First-principles data

LuNiSn (Pnma) / r²SCAN / states at Fermi level with spin-orbit coupling 0.45 per eV per atom
V2Rh3Ir3 (P-6m2) / r²SCAN / states at Fermi level with spin-orbit coupling 0.45 per eV per atom / cohesive energy with spin-orbit coupling 6.02 eV/atom
Co6 Sc12 Sn1 (Im3̄, cubic) / r²SCAN / states at Fermi level with spin-orbit coupling 0.40 per eV per atom
Hf1 In2 (Cmcm, orthorhombic) / r²SCAN / states at Fermi level with spin-orbit coupling 0.58 per eV per atom
ordered Sr₁.₅Ca₃.₅Pt₂ (C2/m, monoclinic) / r²SCAN / states at Fermi level with spin-orbit coupling 0.60 per eV per atom
Hf1 Ni2 Pd2 Sb4 Zr2 (Pm, monoclinic) / r²SCAN / states at Fermi level with spin-orbit coupling 0.27 per eV per atom
Co1 Ir3 Ti4 (I4/mmm, tetragonal) / r²SCAN / states at Fermi level with spin-orbit coupling 0.67 per eV per atom / cohesive energy with spin-orbit coupling 6.11 eV/atom
Mo3Te2S4 (P3m1) / r2SCAN+rVV10 / states at Fermi level with spin-orbit coupling 0.09 per eV per atom
Ga9 Ir2 Sc3 (Immm, orthorhombic) / r²SCAN / states at Fermi level with spin-orbit coupling 0.26 per eV per atom
La2 Ni3 Pd1 Sn4 (P4̄m2, tetragonal) / r²SCAN / states at Fermi level with spin-orbit coupling 0.60 per eV per atom
GeNb4Te4 (Pbam) / r2SCAN+rVV10 / states at Fermi level with spin-orbit coupling 0.13 per eV per atom
Ni12 Sb3 Zn1 (P4/mmm, tetragonal) / r²SCAN / states at Fermi level with spin-orbit coupling 0.63 per eV per atom
La4 S2 Sb1 Si1 (P2/m, monoclinic) / r2SCAN+rVV10 / states at Fermi level with spin-orbit coupling 0.30 per eV per atom
TaFeNiIr (Pmmm) / r²SCAN / states at Fermi level with spin-orbit coupling 0.38 per eV per atom / cohesive energy with spin-orbit coupling 6.15 eV/atom
K1 Mo3 Te3 (P6₃/m, hexagonal) / r2SCAN+rVV10 / states at Fermi level with spin-orbit coupling 0.11 per eV per atom
Al4 Au3 Pu2 Si2 (Cmmm, orthorhombic) / r²SCAN / states at Fermi level with spin-orbit coupling 0.69 per eV per atom
ZrAuZnSn (Pmmm) / r²SCAN / states at Fermi level with spin-orbit coupling 0.32 per eV per atom
Hf3 Na4 Pa1 S8 (R3̄m, rhombohedral) / r²SCAN / states at Fermi level with spin-orbit coupling 0.30 per eV per atom
Ni1 P1 Sb1 (P2₁3, cubic) / r²SCAN / states at Fermi level with spin-orbit coupling 0.24 per eV per atom
Au1 Fe3 N1 (Pm3̄m, cubic) / r²SCAN / states at Fermi level with spin-orbit coupling 0.49 per eV per atom
Cu1 Rh2 W1 (Pmmn, orthorhombic) / r²SCAN / states at Fermi level with spin-orbit coupling 0.42 per eV per atom / cohesive energy with spin-orbit coupling 5.65 eV/atom
Hf1 Pd1 Pt1 Rh1 (Pmmm, orthorhombic) / r²SCAN / states at Fermi level with spin-orbit coupling 0.84 per eV per atom
Co5 Ir1 (Amm2, orthorhombic) / r²SCAN / states at Fermi level with spin-orbit coupling 0.80 per eV per atom / cohesive energy with spin-orbit coupling 4.89 eV/atom
Ga9 Pt2 Sr3 (Immm, orthorhombic) / r²SCAN / states at Fermi level with spin-orbit coupling 0.33 per eV per atom